HSE06 gives monoclinic AuAg₆Zn₂(110) (C2/m, No. 12) (11.4-Å-thick slab) a calculated band gap of 0.00 eV.